Q: What does r2SCAN meta-GGA give for SrO2 (Immm)?
A: The number of electrons in occupied 2p states per O atom is 4.7 and the occupied O 2p band center relative to the valence band maximum is -3.04 eV.